formula  case  theory  remark  thermochemical threshold E_th(0 K) [eV]
the gas-phase ion-pair formation e⁻ + BBrI → BI⁺ + Br⁻ + e⁻  -  B2GP-PLYP-D3(BJ)//ωB97X-D3(BJ)  not checked against measurements  8.83
gas-phase dissociative ionization e⁻ + SiH2(iPr) → SiH2 + iPr⁺ + 2 e⁻  -  ωB97M-V//ωB97X-D3(BJ)  not checked against measurements  9.55
the gas-phase dissociative electron attachment e⁻ + SbH2 → SbH + H⁻  -  CCSD(T)//ωB97X-D3(BJ)  not checked against measurements  1.85
gas-phase dissociative ionization e⁻ + C2F5CH=CH2 → CF3CF2CHCH⁺ (rearranged) + H + 2 e⁻  parent molecule: 3,3,4,4,4-pentafluoro-1-butene  B2GP-PLYP-D3(BJ)//ωB97X-D3(BJ)  this method's mean absolute error is over its lab check's limit  13.17
the gas-phase dissociative ionization e⁻ + TiCl3(NSi2H6) → TiCl3 + NSi2H6⁺ (rearranged) + 2 e⁻  -  B2GP-PLYP-D3(BJ)//ωB97X-D3(BJ)  not checked against measurements  9.81
gas-phase dissociative electron attachment e⁻ + AlMeCl2 → AlMeCl + Cl⁻  -  PBE0-D3(BJ)//ωB97X-D3(BJ)  not checked against measurements  1.45
polar dissociation of an isolated RuI₂(CO) molecule to RuI₂⁻ and CO⁺ by electron impact  -  ωB97M-V//ωB97X-D3(BJ)  not checked against measurements  12.45
gas-phase dissociative ionization e⁻ + HfCl3(NHMe) → HfCl2(NHMe)⁺ + Cl + 2 e⁻  -  PBE0-D3(BJ)//ωB97X-D3(BJ)  not checked against measurements  12.14
the gas-phase dissociative electron attachment e⁻ + HfCl4(NHMe2) → HfCl3(NHMe2)⁻ + Cl  -  ωB97M-V//ωB97X-D3(BJ)  not checked against measurements  4.37
dissociative attachment (e + IrF → Ir + F⁻, gas phase)  -  PBE0-D3(BJ)//ωB97X-D3(BJ)  not checked against measurements; includes a large, rough spin-orbit shift  0.72
the gas-phase dissociative ionization e⁻ + GaMe2(CH2Ph) → GaMe(CH2Ph)⁺ + CH3 + 2 e⁻  -  r²SCAN-D4//ωB97X-D3(BJ)  not checked against measurements  8.79
ion-pair production in the gas phase (e + AsHBr → AsH⁺ + Br⁻ + e)  -  ωB97M-V//ωB97X-D3(BJ)  not checked against measurements  8.75